Simulation summary

r2SCAN predicts that an O atom (bonded to 3 In and 1 Ga; 3.16 Å from the defect) at an O vacancy (charge +2; the missing O was bonded to 1 In, 1 Ga and 1 Zn; nearest metals Zn at 1.7 Å, In at 2.1 Å, Ga at 2.9 Å, Zn at 3.2 Å and Zn at 3.5 Å) in amorphous InGaZnO₄ cooled from the melt at 270 K/ps (remark: such values missed their lab check; a learned potential made the glass; includes a lasting rearrangement of the glass) has a C_Q (e²qQ/h) of ¹⁷O of 2.48 MHz and an electric field gradient asymmetry parameter of 0.83.
B2GP-PLYP-D3(BJ)//ωB97X-D3(BJ) gives the gas-phase ion-pair formation e⁻ + Al(MeCp)Me → AlMe⁺ + MeCp⁻ + e⁻ (remark: not checked against measurements) a thermochemical threshold at 0 K of 7.97 eV.
a collision-limit estimate on ωB97M-V//PBE0-D3(BJ) predicts that the gas-phase reaction Y(dmp)3 → Y(dmp)2 + dmp (dmp: 3-dimethylaminopropyl) (remark: not checked against measurements; the functionals disagree widely) has a log10 of an upper bound on the high-pressure rate constant in s⁻¹ at 200 °C of -17.9, a log10 of an upper bound on the high-pressure rate constant in s⁻¹ at 300 °C of -10.9 and a log10 of an upper bound on the high-pressure rate constant in s⁻¹ at 400 °C of -6.1.
PBEsol ΔSCF on r²SCAN+rVV10 geometries predicts that an F atom (in C2F3O; bonded to C; one of 3 alike) of reacted CF3COOH (split into OH (on Co and Si) and C2F3O (on Co and Si)) on CoSi₂(111) without adsorbates, its outer trilayer consisting of one Co plane between two Si planes (adsorbed at an areal density of 0.91/nm²) (remark: its lab check passed, but had no case like this; other products may be lower) has an EB(F 1s) (EF = 0, calibrated to one experimental line) of 687.14 eV.
PBEsol predicts that polar orthorhombic (Pca21) ZrO2 with Ti on 6.25% of the cation sites (stress-free, one quasi-random Zr30Ti2O64 cell, single domain, axis 1 the long one and 3 along the polarization as counted from fluorite) (remark: not checked against measurements) has a C44 of 78 GPa, a C55 of 74 GPa and a C66 of 115 GPa.
r2SCAN predicts that Si-site C complexed with H in the vicinity of the interface between SiO₂ and basal-plane 4H-SiC (distance from interface 1 3.2 Å, within 4H-SiC, (0001) Si-face in contact with SiO₂) (remark: one site in one model; not checked against measurements) has a H binding energy at fixed charge state q = -1 (free-atom reference, positive = bound) of 3.25 eV and a H binding energy Eb (free-atom reference, positive if bound, EF at the 4H-SiC CBM) of 3.08 eV.
r2SCAN predicts that an O vacancy with added N near the interface of amorphous SiO2 on amorphous InGaZnO4 (model 2) (6.6 Å into the amorphous InGaZnO4 from interface 1) (remark: one site in one model; a metastable level in HSE06; the glass itself may hold the carrier; a nearby site is lower; a lower state of another sort isn't counted; includes a wider rearrangement of the stack; the same calculation in HSE06 missed its lab check) has an Et − Ev (+2/+1), a-InGaZnO₄ of 0.80 eV and an Et − Ev (+1/0), a-InGaZnO₄ of 0.35 eV.
HSE06 predicts that an interstitial molybdenum atom in Si-I (charge +1, spin 1/2, about C3v symmetry, nucleus: Si with 4 Si at 2.35 to 2.36 Å, 4.52 Å from the atom with the most spin, mean of 3 alike) (remark: sensitive to the k-mesh) has a local spin population from Voronoi analysis of 0.002 electrons, a net s-electron spin within the atom's projector augmented-wave sphere of 0.001 electrons and a PAW-sphere p spin population of the atom of 0.001 electrons.
r2SCAN predicts that an interstitial N2 molecule in amorphous In-Ga-Zn oxide (In:Ga:Zn = 1:3:2) (at a site beside a void where it rests at charge 0 as an N2 molecule, with N bonded to no metal, and N bonded to no metal, Fermi level at the conduction band minimum, against N2 gas) (remark: a learned potential made the glass; not checked against measurements; without dispersion; one site in one model) has a defect formation energy, q = 0 of 0.75 eV.
PBEsol ΔSCF on r²SCAN+rVV10 geometries predicts that a C atom (in C4H10Ga; bonded to 3 H and C; one of 2 alike) of reacted GaEt3 (split into C4H10Ga (on Si and Ti) and C2H5 (on Si and Ti)) on TiSi₂(001) (Strukturbericht C54, clean surface) (adsorbed at an areal density of 0.64/nm²) (remark: not checked against measurements; the thin slab distorts; the surface is metastable, as it has a lower form; other products may be lower) has a C 1s binding energy plus adsorbate-free surface work function, minus the 1s binding energy of C bonded to 3 H and C in gaseous triethylgallium of -1.26 eV.
transition-state theory on RPBE//r²SCAN+rVV10 gives the reaction H2(g) + Cl* → H* + HCl(g) (exchange with a surface group; the two bonds swap partners) at a surface Si atom on Cl-covered Si0.5Ge0.5(001)-2×1, strained to the lattice of Si (−2.0%) (2.36 nm² cell) (remark: not checked against measurements; one random arrangement of the alloy) a log10(rate/s⁻¹) per free site from the gas at 1 Torr, 400 °C of -13.2, a log10(rate/s⁻¹) per free site from the gas at 1 Torr, 600 °C of -9.2, a log10(rate/s⁻¹) per free site from the gas at 1 Torr, 800 °C of -6.6 and a log10(rate/s⁻¹) per free site from the gas at 1 Torr, 1000 °C of -4.9.
B3LYP-D4/C-PCM predicts that the aqueous cleavage of the Zr-O bond of Zr(OH)3-OSi(OH)3 (a cluster model of a silicate of Zr) by water (3 further explicit waters, in pure water, hydrolysis) (remark: this method missed its lab check; the metal has fewer neighbors than in many solids, so may react far more easily than its film; the metal may hold too few waters; ωB97M-V's barriers on metals are below measured ones; forms with a further bridge, which can be much lower, were left out) has a ΔG(lower → upper point) at T = 25 °C using the barrier-determining pair from ωB97M-V of 49.8 kJ/mol.
transition-state theory on rev-vdW-DF2//r²SCAN+rVV10 (no better than guessing on published processes) gives the initial uptake of HfI4 after the inhibitor butanethiol (100 Pa; a layer with a one-molecule gap in each cell wherever it stays) on clean Cu(111) surface versus an a-SiO₂ surface with 4.1 OH groups per nm² (precursor pressure of 10 Pa) (remark: this method missed its lab check on sticking probabilities; first steps on ideal surfaces, not a film's selectivity; one patch of a glass that a learned potential made; the limits are for a further step that takes 1 s or no time; the reference surface relaxed to a lower form; the slab has a lower form; this approach missed its lab check on selectivity; uptake on Cu(111) is rough) a lower limit of log10 of the uptake-rate ratio Cu(111)/SiO₂ at 150 °C of -19.5, a lower limit of log10 of the uptake-rate ratio Cu(111)/SiO₂ at 250 °C of -19.1, a maximum log10 ratio of uptake rates, Cu(111) over SiO₂, at 150 °C (upper bound) of -16.1 and a maximum log10 ratio of uptake rates, Cu(111) over SiO₂, at 250 °C (upper bound) of -14.1.
ωB97M-V//PBE0-D3(BJ) gives the gas-phase reaction [Mo(OMe)4]2 → 2 Mo(OMe)4 (remark: not checked against measurements; spin-contaminated; a ground state's spin is unsure) a heat of dissociation at 298 K of 190.1 kJ/mol, a Gibbs free energy of reaction at 298 K and 1 bar of 129 kJ/mol, a Gibbs free energy of reaction at 500 K and 1 bar of 91 kJ/mol and a Gibbs free energy of reaction at 700 K and 1 bar of 55 kJ/mol.
rev-vdW-DF2 predicts that CoO (space group R3m) (remark: not checked against measurements; has imaginary modes; open d shells are described poorly without a U) has a formation free energy at 200 °C including harmonic vibrational contributions, with solid Co and O₂ gas at 1 bar as reference states of -0.607 eV/atom, a formation free energy at 300 °C including harmonic vibrational contributions, with solid Co and O₂ gas at 1 bar as reference states of -0.570 eV/atom and a formation free energy at 400 °C including harmonic vibrational contributions, with solid Co and O₂ gas at 1 bar as reference states of -0.534 eV/atom.
r²SCAN+rVV10 gives the Ru(0001)/double-layer graphene coincidence interface containing Cu (substituting on the most compressed Ru site, one solute atom per 0.82 nm², matched at 13:16 surface cells, rotated by 13.9°, graphene strained by -1% and -1%) (remark: not checked against measurements; an idealized interface, with no sites tried inside the graphene) an E_seg vs. substitutional solute in bulk Ru (E_seg < 0: segregation favored) of -0.59 eV.